Q: What does PBEsol ΔSCF on r²SCAN+rVV10 geometries give for a Cl atom (in Cl3Ti; bonded to Ti; accepting an H bond from O; one of 3 alike) of the adsorbed product of the step O-H* + TiCl4 → O-TiCl3* + HCl on Si0.5Ge0.5(100), with OH on each dimer's Si and H on its Ge, on alternate sides of the row (coverage 0.82 per nm²) (remark: its lab check passed, but had no case like this; one random arrangement of the alloy; the product may have lower forms; less sure, as electrons probably drifted into a level that the hole pulls down)?
A: The binding energy E_b of the chlorine 2p3/2 level with respect to the vacuum level of the surface without adsorbates (calibrated to one measured line) is 203.80 eV.

Q: What does HSE06 ΔSCF on r²SCAN+rVV10 geometries give for a Cl atom (bonded to Cl) of intact adsorbed Cl2 on bare GaN(10-10) (coverage 1.01 per nm²) (remark: its lab check passed, but had no case like this; at best metastable, as a reacted form is lower; less sure, as electrons probably drifted into a level that the hole pulls down)?
A: The binding energy E_b of the chlorine 2p3/2 level with respect to the vacuum level of the surface without adsorbates (calibrated to one measured line) is 202.52 eV.

Q: What does HSE06 ΔSCF on r²SCAN+rVV10 geometries give for a Cl atom (in Cl3Si; bonded to Si, and to Al of the surface; Cl-Si 2.24 Å, Cl-surface Al 2.34 Å) of the adsorbed product of the step Si2Cl6 → SiCl3* + SiCl3* (SiCl3 = trichlorosilyl) on bare AlN(10-10) (coverage 1.08 per nm²) (remark: its lab check passed, but had no case like this; the product may have lower forms)?
A: The binding energy E_b of the chlorine 2p3/2 level with respect to the vacuum level of the surface without adsorbates (calibrated to one measured line) is 204.73 eV.

Task: estimate the PBEsol ΔSCF on r²SCAN+rVV10 geometries result for a Cl atom (bonded to Al of the surface) of reacted SiMe3Cl (split into C3H9Si (on O) and Cl (on Al)) on bare α-Al2O3(1-102) (coverage 0.82 per nm²) (remark: its lab check passed, but had no case like this; other products may be lower).
Answer: binding energy E_b of the chlorine 2p3/2 level with respect to the vacuum level of the surface without adsorbates (calibrated to one measured line) 203.10 eV

Q: What does r²SCAN ΔSCF on r²SCAN+rVV10 geometries give for a Cl atom (in Cl3Hf; bonded to Hf, and to Y of the surface; one of 2 alike) of reacted HfCl4 (split into Cl3Hf (on O and Y) and Cl (on Y)) on (111) facet of Y₂O₃ in the bixbyite structure, hydroxylated to 3.1 bridging OH per nm² (coverage 0.52 per nm²) (remark: its lab check passed, but had no case like this; other products may be lower)?
A: The binding energy E_b of the chlorine 2p3/2 level with respect to the vacuum level of the surface without adsorbates (calibrated to one measured line) is 202.14 eV.

Q: What does RPBE ΔSCF on r²SCAN+rVV10 geometries give for a Cl atom (in Cl3Nb; bonded to Nb, and to Si of the surface; Cl-Nb 2.54 Å, Cl-surface Si 2.28 Å) of reacted NbCl5 (split into Cl3Nb (on Ni and Si), Cl (on Si) and Cl (on Ni and Si)) on clean (010) face of orthorhombic NiSi (Pnma, shortest axis b) (coverage 0.89 per nm²) (remark: its lab check passed, but had no case like this; the thin slab distorts; the surface is metastable, as it has a lower form; other products may be lower)?
A: The Cl 2p3/2 core-level binding energy relative to E_F (calibrated against one experimental peak) is 198.88 eV.

Q: What does r²SCAN ΔSCF on r²SCAN+rVV10 geometries give for a Cl atom (in Cl4Nb; bonded to Nb, and to Ir of the surface; Cl-Nb 2.52 Å, Cl-surface Ir 2.42 Å; one of 2 alike) of reacted NbCl5 (split into Cl4Nb (on Ir and O) and Cl (on Ir)) on Ir(111)-(2×2)-O (θ = 1/4, fcc sites) (coverage 0.98 per nm²) (remark: its lab check passed, but had no case like this; other products may be lower)?
A: The Cl 2p3/2 core-level binding energy relative to E_F (calibrated against one experimental peak) is 198.07 eV.

Q: What does PBEsol ΔSCF on r²SCAN+rVV10 geometries give for a Cl atom (bonded to 3 Rh of the surface) of reacted SiHCl3 (split into Cl2Si (on Rh), H (on Rh) and Cl (on Rh)) on adsorbate-free Rh (111) facet (coverage 1.01 per nm²) (remark: its lab check passed, but had no case like this; other products may be lower)?
A: The Cl 2p3/2 core-level binding energy relative to E_F (calibrated against one experimental peak) is 198.73 eV.